With hybrid DFT (HSE06), we obtain for RbPtO2 (space group Cmcm) a calculated band gap of 1.66 eV. With hybrid DFT (HSE06), we obtain for tetragonal chromium zirconium fluoride CrZrF₆ (space group I4/mmm, No. 139) a calculated band gap of 3.81 eV. Calculations on triclinic C₁₈H₂₈CuN₆O₁₀ (space group P-1, No. 2) with hybrid DFT (HSE06) yield a calculated band gap of 2.22 eV. Calculations on orthorhombic Tm(OH)₂Cl (space group Pnma, No. 62) with r2SCAN+rVV10 (remark: 4f levels left out) yield a calculated band gap of 5.31 eV.